Simulation summary

monoclinic HfZr$_{4}$N$_{6}$ (C2/m) was studied in r²SCAN, where its shear elastic modulus equals 150 GPa and its Young's modulus equals 368 GPa.
W2Co3Si (P63/mmc) was studied in r²SCAN, where its theoretical density equals 13.40 g cm⁻³, its signed distance to the hull of all other phases (positive above) equals 24 meV atom⁻¹, its cohesive energy per atom equals 5.97 eV atom⁻¹ and its D(E$_{F}$) equals 0.88 per eV per atom.
monoclinic Fe$_{2}$Pd$_{5}$Au$_{2}$ (C2/m) was studied in r²SCAN, where its magnetic moment per atom equals 0.88 Bohr magnetons per atom.
NiRu3Pt3 (Pnma) was studied in r²SCAN, where its shear elastic modulus equals 105 GPa and its Young's modulus equals 280 GPa.
Within r²SCAN+rVV10, trigonal SrMgTe$_{2}$ (P3m1) is found to have a calculated direct band gap of 2.04 eV.
Within r²SCAN, cubic Nb$_{4}$W$_{5}$ (Im-3m) is found to have a mean surface energy of the equilibrium morphology of 2.92 J m⁻², an equilibrium morphology flatness of 1, a Wulff shape elongation of 1, a sphericity (Wulff construction) of 0.94 and an E$_{f}$ of a 5 nm nanoparticle of 0.347 eV atom⁻¹.
tetragonal HfGa$_{2}$Al (I4/mmm) was studied in r²SCAN, where its magnetic moment per atom equals 0.00 Bohr magnetons per atom.
Within HSE06, as a correction to r²SCAN+rVV10, a (0001)-oriented rhombohedral LuAl$_{2}$Te$_{2}$S$_{2}$ surface (R-3m) (remark: about 2.3 eV less on a face of like energy) is found to have a HSE06 E$_{vac}$ − E$_{VBM}$ at the most stable surface of 7.74 eV and a HSE06 electron affinity of 5.54 eV.
The V$_{Ni}^{0}$ defect in orthorhombic Ta$_{3}$Ni$_{4}$Pt$_{2}$ (Immm) was studied in r²SCAN, where its net moment change per monovacancy (ΔM$_{vac}$) equals 0.00 μB.
Within r²SCAN, NaNi5Ge3 (P4/mmm) is found to have a ΔE$_{f}$ of -0.24 eV atom⁻¹.
The (103) surface of B2AsP (P-4m2) was studied in r²SCAN+rVV10 (remark: may be polar), where its surface formation energy equals 2.07 J m⁻².
The (010) surface of AlIrTa2O8 (P2) was studied in r²SCAN, where its surface formation energy equals 1.46 J m⁻².
Within r²SCAN+rVV10, a (0001)-oriented rhombohedral Pt$_{8}$Cu$_{3}$Ag$_{5}$ surface (R-3m) is found to have a surface formation energy of 1.61 J m⁻².
tetragonal Fe$_{9}$Zn (P4/mmm) was studied in r²SCAN, where its B$_{0}$ equals 163 GPa.
The V$_{Mg}^{0}$ defect in hexagonal KMgBi (P6$_{3}$/mmc) was studied in r²SCAN, where its net moment change per monovacancy (ΔM$_{vac}$) equals 1.99 μB.
Within the Bethe-Salpeter equation (on r²SCAN's bands, from HSE06's gap), monoclinic BiB$_{3}$O$_{6}$ (C2) (gap: HSE06) is found to have an excitation energy of the lowest bright exciton (using the HSE06 band gap) of 4.99 eV.